At the HSE level, oxygen vacancy with incorporated fluorine near the interface between amorphous HfO2 and the amorphous In2O3 beneath it (d_int = 5.4 Å (in a-HfO2, from interface #1)) (remark: one site in one model; shallow levels aren't counted) shows a stable charge q between the valence and conduction band edges of a-In2O3 of 1 e.
According to HSE06 + Boltzmann transport with a constant relaxation time, Y3Ni6Ga2 (Im-3m, cubic) (at the r2SCAN equilibrium geometry) (remark: the same calculation in r2SCAN missed its lab check on Hall coefficients for a constant mean free path) has an ordinary Hall coefficient for ωcτ ≪ 1 at 295 K (RH < 0 for electrons) of -12.2 ×10⁻¹⁰ m³/C.
At the r2SCAN+rVV10 level, Cd:ZrO2 in the antipolar Pbca phase, 6.25 cation% Cd, with compensating V_O on 3.12% of O sites (unstressed, disorder represented by a single Zr30Cd2O62 quasirandom cell) shows a V/N_cation of 33.90 Å^3.
At the PBEsol on HSE06 geometries level, C at an interstitial site neighboring O at an interstitial site in Si (elemental silicon) (charge +1, spin 1/2, about Cs symmetry, nucleus: Si with 4 Si at 2.32 to 2.36 Å, 3.42 Å from the atom with the most spin, mean of 2 alike) (remark: sensitive to the k-mesh) shows a N↑ − N↓ in the atom's Voronoi cell of 0.026 electrons.
At the rev-vdW-DF2 level, SiCl2 on Mo(111) (remark: this method missed its lab check on binding energies; some starts fell apart, so it may be short-lived) shows a harmonic ΔG_ads at 200 °C, 10 Pa of -2.13 eV, a harmonic ΔG_ads at 300 °C, 10 Pa of -1.88 eV and a harmonic ΔG_ads at 400 °C, 10 Pa of -1.63 eV.
According to ωB97M-V//r2SCAN+rVV10, H2S on an initially clean (10-10) surface of GaN (coverage 1.01 per nm², reacted: split into SH (on Ga) and H (on N), 1 S-H bond opened) (remark: not checked against measurements) has an adsorption energy with surface reaction, referenced to the gas-phase molecule (exothermic negative) of -2.80 eV.
At the a collision-limit estimate on r2SCAN-D4//PBE0-D3(BJ) level, the gas-phase reaction P(NiPr2)3 → P(NiPr2)2 + NiPr2 (remark: not checked against measurements) shows an upper-bound log10 k(p→∞) at 200 °C, with k in s⁻¹ of 0.1, an upper-bound log10 k(p→∞) at 300 °C, with k in s⁻¹ of 3.9 and an upper-bound log10 k(p→∞) at 400 °C, with k in s⁻¹ of 6.6.
According to binary-encounter-Bethe (BEB) theory on Hartree-Fock orbitals with an ωB97M-V threshold, gaseous Sn(SiH3)2 (name: bis(silyl)tin) (remark: not checked against measurements) has a maximum of the total ionization cross section σ_ion(E) for electron collisions of 14.1 Å² and an electron energy at the peak of the ionisation cross section of 52 eV.
According to optB88-vdW//rev-vdW-DF2, the reaction IrCp(CO)2* → IrCp(CO)* + CO* on Ir(211) (remark: the same calculation in rev-vdW-DF2 missed its lab check; it probably has a faster way to split) has an ETS − E(gas-phase reactant) of -4.67 eV.
At the r²SCAN level, an O atom (neighbours Ga at 1.81 Å (which has 4 O), Ga at 1.89 Å (4 O), Zn at 2.04 Å (4 O)) in low-density non-crystalline InGaZnO4 (mass density 4.75 g/cm³) (quenched sample no. 4, free of defects) (remark: not checked against measurements; a learned potential made the glass) shows an initial-state O 1s core-level shift (CLS) from the mean O binding energy in the defect-free film of -0.35 eV.
At the DFT-LDA level, polar o-Hf0.5Zr0.5O2 with 6.25% of the cations replaced by Y and 1.56% of the O sites left vacant as compensation (biaxially strained (+1%) (111) film, one Hf15Zr15Y2O63 special quasi-random supercell, monodomain state, direction 1 the long axis and direction 3 the polar axis, with P measured from fluorite) (remark: not checked against measurements) shows a d33,f along the film normal of -0.58 pm/V.
According to HSE06+rVV10 on r2SCAN+rVV10 geometries, one Ag atom on a free-standing trigonal-prismatic (1H) MoS2 monolayer with two adjacent S top-bottom pairs missing (remark: the same calculation in r2SCAN+rVV10 missed its lab check; a lower state that displaces an atom of the sheet isn't counted) has an adsorption energy at the most stable site, relative to the isolated atom (positive = bound) of 2.99 eV and a relative energy of the deepest site (zero: adatom on pristine sheet) of -2.27 eV.